crystal & symmetry & system & functional & remark & electron effective mass m* [m_0] \\
\hline
beryllium sulfide & P$\bar{3}$m1 & - & LDA & - & 0.51 \\
anticotunnite lithium oxide & - & under uniaxial strain of -0.75% in the [001] direction & HSE06 & doubtful: the differences between the cells may be largely numerical noise or rounding & 0.77 \\
yttrium tungsten oxide (Y$_6$WO$_{12}$) & R$\bar{3}$ & - & r2SCAN & doubtful & 6.12 \\
ordered Zr$_{0.5}$Ti$_{0.5}$O$_2$ & C2/m & - & PBEsol & - & 0.81 \\
ordered GaTe$_{0.25}$S$_{0.75}$ & Pm & strained +1.12% in shear between [100] and [010] & HSE06+D3 & - & 0.24 \\
calcium potassium selenide (CaK$_2$Se$_2$) & P$\bar{3}$m1 & +0.8% biaxial strain parallel to (10$\bar{1}$0) & HSE06 & - & 0.27 \\
Cu$_2$SiSe$_3$ & Cc & - & PBEsol & - & 0.06 \\
C4H7BrINTe2 & Cc & at 9 GPa & LDA & - & 1.32 \\
magnesium lead zinc selenide (MgPbZnSe$_3$) & P6$_3$mc & external pressure of 6 GPa & AM05 & - & 0.51 \\
beryllium telluride & P$\bar{3}$m1 & - & HSE06+D3 & doubtful & 0.35 \\
Sr2FeAsO6 & I4/m & spins ferromagnetic & PBEsol+SOC & doubtful: the gap is so narrow that the bands may be inverted & 0.59 \\
CaOF & C2/m & +3.6% biaxial strain in the (001) plane, other dimensions held & HSE06 & - & 0.89 \\